SrZn3ZrN4 (space group P42/m) / r2SCAN / calculated Kane energy parameter of the lowest vertical band-to-band transition 0.00 eV
defect chalcopyrite CdGa2Se4 (space group I-4) / r²SCAN+rVV10 / calculated Kane energy parameter of the lowest vertical band-to-band transition 7.80 eV / calculated energy of the absorption threshold above the fundamental gap 0.06 eV
Cu₆W₅S₁₀Br₆ (space group Cm, no. 8) / r²SCAN+rVV10 / calculated Kane energy parameter of the lowest vertical band-to-band transition 0.00 eV
AuSiP (space group R3m, no. 160) / r²SCAN+rVV10 / calculated Kane energy parameter of the lowest vertical band-to-band transition 4.23 eV
Ca₂HgBr₆ (space group P3̄1m, no. 162), gap: HSE06, wavelength: 589, thickness: 500 / PBE / calculated Kane energy parameter of the lowest vertical band-to-band transition 0.56 eV
Ca₃Ti₂ON₄ (space group Immm, no. 71) / r²SCAN+rVV10 / calculated Kane energy parameter of the lowest vertical band-to-band transition 0.94 eV
GaNbO₄ (space group C2/m, no. 12) / r2SCAN / calculated Kane energy parameter of the lowest vertical band-to-band transition 0.00 eV
NaReO₂F₄ (space group P4̄2₁m, no. 113) / r²SCAN+rVV10 / calculated Kane energy parameter of the lowest vertical band-to-band transition 0.03 eV
SnOF₂ (space group C2/c, no. 15) / r²SCAN+rVV10 / calculated Kane energy parameter of the lowest vertical band-to-band transition 0.70 eV
Li₂TiS₃ (space group C2/c, no. 15) / r²SCAN+rVV10 / calculated Kane energy parameter of the lowest vertical band-to-band transition 0.00 eV / calculated energy of the absorption threshold above the fundamental gap 0.35 eV
HgTe₂O₅ (space group Pbcn, no. 60) / r2SCAN / calculated Kane energy parameter of the lowest vertical band-to-band transition 0.00 eV
Li₂GeTe₂ (space group Pmn2₁, no. 31), gap: HSE06, wavelength: 1550, thickness: 500 / r²SCAN+rVV10 / calculated Kane energy parameter of the lowest vertical band-to-band transition 4.04 eV